Crystal & Symmetry & Functional & Remark & Average electron effective mass [m_0] \\
\hline
CdZnIn$_4$O$_8$ & R3m & r²SCAN-L & - & 0.18 \\
BaMg7O8 & P-6m2 & AM05 & - & 0.27 \\
CdGaAsS & R3m & DFT-LDA & - & 0.03 \\
CdHgZn$_2$Te$_4$ & Amm2 & MVS & - & 0.15 \\
Au$_2$SiSe$_3$ & Cmc2$_1$ & r²SCAN+D3(BJ) & - & 0.35 \\
ScGaO$_3$ & R$\bar{3}$c & MS0 & - & 1.42 \\
RbKNaTaSe$_4$ & I$\bar{4}$ & r²SCAN+D3(BJ)-ATM & - & 1.14 \\
ZnAgRhH$_6$ & F$\bar{4}$3m & LMBJ & - & 0.65 \\
Mg$_2$BiSbO$_6$ & R$\bar{3}$ & HISS & doubtful & 0.91 \\
ScCuTe$_2$ & P$\bar{4}$2$_1$m & optB88-vdW & - & 0.40 \\
SrWS$_4$ & I4$_1$/a & r2SCAN meta-GGA & - & 0.91 \\
Sc2Se2Te & R-3m & LDA (VWN) & - & 0.71 \\